Computed values

According to LAK on r2SCAN geometries, interstitial H (charge 0; as H on metal; nearest metals Zn at 1.7 Å, In at 2.4 Å, Zn at 2.7 Å, Zn at 3.0 Å and Zn at 3.8 Å) in low-density amorphous InGaZnO4 (5.53 g/cm³) (remark: not checked against measurements; a learned potential made the glass; the structure isn't a minimum in HSE06; this form is never the stable one in HSE06) has a standard deviation of the full EPR spectrum due to In, Ga and H hyperfine splittings of 19.9 mT, a square root of the second central moment of the full EPR spectrum due to In, Ga and H hyperfine interactions without the nucleus contributing most of 13.5 mT and a spin delocalization (participation ratio, fraction of the ~170-atom cell) of 0.039.

At the transition-state theory on rev-vdW-DF2//r2SCAN+rVV10 level, the etch step (*O)2SiF2 + HF(g) + HF(g) → (*O)SiF3 + *OH + HF(g) (HF breaking the Si-O back bond, with a second HF as the proton's relay) on amorphous SiO2 with 4.1 × 10¹⁴ F atoms/cm² (at the Si that starts bonded to F at 1.56, F at 1.58, O at 1.60 and O at 1.61 Å, whose 1.61 Å bond breaks, 1.45 nm² cell) (remark: r2SCAN+rVV10 missed its lab check on barriers; a lower adsorbed state, with the proton already passed, may exist; one patch of a glass that a learned potential made; one site of one small amorphous model; the surface is metastable, as it has a lower form) shows a base-10 logarithm of the first-order rate constant in s⁻¹ for reaction of the adsorbed reactant at 25 °C of 2.2, a base-10 logarithm of the first-order rate constant in s⁻¹ for reaction of the adsorbed reactant at 250 °C of 6.2 and a base-10 logarithm of the first-order rate constant in s⁻¹ for reaction of the adsorbed reactant at 600 °C of 8.3.

At the LAK on r2SCAN geometries level, an In atom (bonded to 5 O; 3.48 Å from the defect) at interstitial H (charge +1; as a hydroxyl; nearest metals In at 2.6 Å, In at 2.7 Å, In at 2.7 Å, In at 2.8 Å and In at 3.0 Å) in amorphous In-Zn oxide (In:Zn = 5:1) (remark: such values missed their lab check, which had only other elements; a learned potential made the glass) shows a C_Q (e²qQ/h) of ¹¹⁵In of 133 MHz.

At the rev-vdW-DF2 level, cyclo[C(CHCH2)CHCHCHCHCH]_ad + O_ad → cyclo[C(CHCH)CHCHCHCHCH]_ad + OH_ad on the (10-15) surface of Ru (remark: this method missed its lab check) shows an activation energy relative to the separately adsorbed reactants of 1.56 eV.

At the PBEsol level, the type-B ledge (close-packed, with a triangular microfacet as its riser) on the (111)-oriented surface of Al (space group Fm-3m) (unreconstructed, one layer high, from the vicinal (775) surface with terraces 15.6 Å wide, for the Al atom with 7 neighbours within 3.41 Å) shows a displacement Δz from the ideal bulk site along the outward normal of the vicinal surface of -0.05 Å and a mean bond-length relaxation (d − d_bulk)/d_bulk of -1.1 %.

According to r2SCAN+rVV10, a Cl atom (bonded to Si, and to Hf of the surface) of intact adsorbed SiMe3Cl on clean m-HfO2(-111) (coverage 0.76 per nm²) (remark: at best metastable, as a reacted form is lower) has an interatomic distance between bonded Cl and Si atoms of 2.13 Å, an interatomic distance of the Cl-Hf bond (adsorbate to substrate) of 2.95 Å and a vertical distance above the highest heavy atom of the adsorbate-free surface of 1.5 Å.

At the r2SCAN level, Mn on Ga's site in wurtzite GaN (space group P63mc) (neutral, 4 unpaired electrons) shows a minimum principal value of the onsite force-constant tensor Φ_ii of the manganese atom of 9.6 eV/Å², a middle eigenvalue of the on-site force-constant matrix of Mn of 15.7 eV/Å² and an on-site spring constant k_max of manganese in the direction of greatest stiffness of 16.7 eV/Å².